First-principles data

Calculations on substitutional Ti on the Cr site (site 2 of 5) in Nb3Cr5N4 (P4mm, No. 99) (1/20 substitution) with PBEsol (remark: doubtful) yield a near-Fermi-level density of states (DOS, window half-width ≈ 0.4 eV) of 0.446 states/eV per atom, a spin polarization near E_F of 4.32 %, a net spin magnetisation per cell of 6.847 μ_B and a maximum site-projected spin moment of 1.976 μ_B. Calculations on Mg2Sc3Cu (P4/mmm) with PBEsol yield a near-Fermi-level density of states (DOS, window half-width ≈ 0.4 eV) of 1.037 states/eV per atom. With r2SCAN, we obtain for the RbCuO2 (100) surface (Cmcm, No. 63) (12.1 Å thick) an IP of 3.71 eV. Calculations on SrPd2GaSi (P4/nmm, No. 129) with HSE06 yield a near-Fermi-level density of states (DOS, window half-width ≈ 0.4 eV) of 0.469 states/eV per atom. Calculations on BaSr3S4 (P4/mmm, No. 123) with PBEsol (remark: without LO-TO splitting) yield an ω_max(Γ) of 252 cm⁻¹. With r2SCAN, we obtain for the Ag5Cu4 (010) surface (Fmmm, No. 69) (6.1 Å thick) a mean NN distance of 2.611 Å, a slab thickness between the outermost nuclei of 4.110 Å and a shortest nearest-neighbor distance of 2.374 Å. Calculations on Co substituting for Si in Mg2SiO4 (P-3m1) (1 in 6) with r2SCAN yield a ΔE_sub of 6.87 eV. Calculations on substitutional Al on the B site in CaYB2O6 (R-3, No. 148) (1/8 substitution) with PET-OMat-S (machine-learned potential) yield a ΔE_sub of 0.05 eV. With OFR2, we obtain for CaGa2Ge (P4/mmm) a calculated energy band gap of 0.00 eV. Calculations on Ba5Pd2Au (Fmmm) with rMGGAC yield a near-Fermi-level density of states (DOS, window half-width ≈ 0.4 eV) of 0.759 states/eV per atom. Calculations on a neutral H vacancy (site 1 of 2) in CaH4SeO6 (C2/c) (24-atom cell) with GAM yield a net spin magnetisation per cell of 0.999 μ_B and a maximum site-projected spin moment of 0.713 μ_B. Calculations on the HgZn2SSe2 (010) surface (Cm, No. 8) (6.0 Å thick) with HISS yield a calculated energy band gap of 2.81 eV. With r2SCAN, we obtain for a neutral missing Sn atom in Pd3Sn2S2 (I2_13, No. 199) (28-site supercell) (remark: doubtful: the cells may differ in a second way, such as a distortion that only some of them made, so their differences needn't come from the stated change) a near-Fermi-level density of states (DOS, window half-width ≈ 0.4 eV) of 0.328 states/eV per atom. With optB88-vdW, we obtain for the InGaAl2P4 (100) surface (I-42m, No. 121) (8.4 Å thick) an IP of 5.54 eV. With LDA, we obtain for the Ti3MoC3 (001) surface (Cmcm, No. 63) (10.7 Å thick) a near-Fermi-level density of states (DOS, window half-width ≈ 0.2 eV) of 0.349 states/eV per atom. With optB88-vdW, we obtain for substitutional Na on the vanadium site in orthorhombic V2O5 (Pmmn, No. 59) (1/8 substitution) (remark: doubtful: it includes the strain energy of another functional's geometry) a ΔE_sub of 7.40 eV.